Computed values

pre-reaction complex of the gas-phase protolysis InCl3 + (CH3)3CNH2 → In((CH3)3CNH)Cl2 + HCl, calculated as a singlet by ωB97M-V//ωB97X-D3(BJ) (remark: not checked against measurements) → H(298 K) − ΣH(free reactants, 298 K) -143.1 kJ mol⁻¹
Pt (Fm-3m, no. 225), substitutional Be on the Pt site at the (111) intrinsic stacking fault by DFT (r2SCAN) (remark: not checked against measurements; a lower structure may be missing) → E_seg at the site nearest the fault plane, negative for binding 0.091 eV, minimum segregation energy among sites near the fault, negative if attractive -0.036 eV
pristine copper (100) substrate, C atom (bonded to H and 2 C, and to Cu of the surface) of intact adsorbed hexafluoroacetylacetone (enol), at a coverage of 0.99/nm² by PBEsol ΔSCF on r²SCAN+rVV10 geometries (remark: not checked against measurements) → core-level C 1s binding-energy shift (relative to C bonded to H and 2 C in gaseous Hhfac, after adding the adsorbate-free surface's work function) -2.72 eV
amorphous 10:1:1 indium-gallium-zinc oxide, O atom (bonded to 3 In; 3.15 Å from the defect) at an O vacancy (charge +2; the missing O was bonded to 3 In and 1 Ga; nearest metals Ga at 2.0 Å, In at 2.3 Å, In at 2.4 Å, In at 2.9 Å and In at 3.5 Å) by LAK on r²SCAN geometries (remark: such values missed their lab check; a learned potential made the glass; includes a lasting rearrangement of the glass) → ¹⁷O QCC (C_Q) 5.00 MHz